Calculated properties

V$_{2}$SiS$_{4}$ in Pnma, no. 62 / r2SCAN+rVV10 / net spin moment: 0.00 μB per atom
Y$_{6}$GeV$_{5}$O$_{24}$ in I$\bar{4}$m2, no. 119 / r2SCAN+U / formation energy: -3.09 eV per atom
In$_{2}$Mo$_{2}$N$_{3}$ in P$\bar{6}$m2, no. 187, (0001) slab / r2SCAN+rVV10 / surface formation energy: 0.57 J m-2
SrRh in Cmcm, no. 63 / r2SCAN meta-GGA / shear modulus: 22 GPa / modulus of elasticity in tension: 57 GPa
zinc phosphorus triselenide in C2/m, no. 12 / vdW-DF3-opt2 / volume per atom: 22.9 Å³ per atom
neodymium(III) hydroxide in P6$_{3}$/m, no. 176, (10$\bar{1}$1) slab / r2SCAN meta-GGA / surface formation energy: 0.52 J m-2
Na$_{3}$CaMg$_{5}$Al$_{3}$P$_{8}$ in P1, no. 1 / r2SCAN meta-GGA / volume per atom: 20.9 Å³ per atom
Ba$_{7}$In$_{4}$HfTa$_{4}$O$_{24}$ in R3m, no. 160 / r2SCAN, harmonic / lowest optical phonon frequency ω$_{opt}$(Γ) in r2SCAN (< 0 if imaginary): 52 cm-1 / ω$_{max}$(Γ) (r2SCAN, no LO-TO splitting): 823 cm-1 / lowest cell-doubling phonon frequency (r2SCAN, negative if imaginary): 47 cm-1 / frequency of the leading phonon instability in r²SCAN (negative, 0 if no mode is unstable): 0 cm-1 / maximum phonon frequency (r2SCAN): 823 cm-1 / r2SCAN phonon frequency averaged over all modes: 288 cm-1
Cr$_{4}$C$_{3}$ in Pm$\bar{3}$m, no. 221 / r2SCAN meta-GGA / largest local moment: 2.11 μ_B / saturation magnetization: 0.00 T / spin polarization ratio at the Fermi energy (absolute value): 0.00 % / energy of the lowest non-ferromagnetic order relative to the ferromagnetic state: -102 meV per magnetic atom
WCoBa<sub>2</sub>O<sub>6</sub> in #225 / r2SCAN+U / formation energy: -2.63 eV per atom
cubic trizinc dinitride / r2SCAN meta-GGA / shear modulus: 66 GPa / modulus of elasticity in tension: 172 GPa
La$_{2}$Ni$_{2}$Ga in Immm, no. 71, (211) slab, without spin polarization / r2SCAN meta-GGA / surface formation energy: 0.95 J m-2
beta-lithium gallium oxide, neutral O vacancy / r2SCAN with the RPA's correction / O vacancy formation energy with RPA correction: 4.76 eV
Ti4N5 in I4/m, slab: large / r2SCAN meta-GGA / E$_{ads}$(Cl) − E$_{ads}$(OH) (r²SCAN): -0.47 eV
NaBiTiO4 in P21/c / r2SCAN+rVV10, without spin-orbit coupling, averaged at 300 K, over all directions / avg. m$_{h}$*: 2.71 m0
LiSc$_{2}$Ti$_{2}$N$_{5}$ in P4$_{1}$, no. 76 / HSE06 hybrid DFT / net spin moment: 0.00 μB per atom
Cs4KBiTaO3 in Pca21, no spin / r2SCAN+rVV10 / formation energy: -1.61 eV per atom
CsBa$_{6}$Ti$_{3}$Ru$_{2}$O$_{18}$ in P$\bar{3}$m1, no. 164 / r2SCAN+rVV10 / volumetric mass density: 5.69 g/cm³ / energy relative to the most stable decomposition products: 35 meV/atom / energy of cohesion: 5.89 eV per atom / DOS(E$_{F}$): 0.28 per eV per atom
Ni5GaTe2 in I4/mmm / r2SCAN meta-GGA / net spin moment: 0.00 μB per atom
MnPt$_{4}$Al$_{3}$ in I4/mmm, no. 139 / r2SCAN meta-GGA / shear modulus: 64 GPa / modulus of elasticity in tension: 173 GPa
Hf$_{2}$Sn in C2/m, no. 12, (111) slab / r2SCAN meta-GGA / WF: 3.89 eV
Ni$_{3}$O$_{4}$ in Cmmm, no. 65 / r2SCAN+U / net spin moment: 0.00 μB per atom
HgGaBS4 in I-4 / HSE06+D3 / net spin moment: 0.00 μB per atom
TaVC in P3m1, no. 156, He in an interstitial position / r2SCAN meta-GGA / binding energy of a single interstitial He atom: -3.46 eV / relaxation volume of one He interstitial: 4.8 Å^3 / change in total magnetization of the cell upon insertion of one He atom: 0.00 μ_B
niobium dioxide fluoride in P3$_{1}$21, no. 152 / r2SCAN+rVV10 / shear modulus: 68 GPa / modulus of elasticity in tension: 168 GPa
SrCu$_{9}$Al$_{4}$ in R3c, no. 161, (10$\bar{1}$4) slab / r2SCAN meta-GGA / surface formation energy: 1.48 J m-2
Sc$_{6}$Sn$_{2}$O in P$\bar{3}$m1, no. 164 / r2SCAN meta-GGA / bulk modulus K: 85 GPa
Ni2Ge in P-62m / r2SCAN meta-GGA / volumetric mass density: 9.01 g/cm³ / energy relative to the most stable decomposition products: 6 meV/atom / energy of cohesion: 4.65 eV per atom / DOS(E$_{F}$): 0.32 per eV per atom
SnVO$_{4}$ in Cmmm, no. 65, (010) slab / PET-MAD, on structures that it relaxed and DFT didn't (remark: on (010), with the saddle 0.63 eV below the gas) / MLIP activation barrier E$_{a}$ for H$_{2}$O dissociation from the gas phase at MLIP-optimized geometries: 0.00 eV
Hf$_{3}$Cd$_{2}$B$_{4}$ in P$\bar{3}$m1, no. 164 / r2SCAN meta-GGA / net spin moment: 0.00 μB per atom
ZnAl$_{2}$GeN$_{4}$ in I$\bar{4}$2m, no. 121 / r2SCAN meta-GGA / volumetric mass density: 4.74 g/cm³ / energy of cohesion: 4.94 eV per atom
Ca$_{4}$In$_{7}$RhO$_{16}$ in Pm, no. 6 / r2SCAN meta-GGA / volume per atom: 12.3 Å³ per atom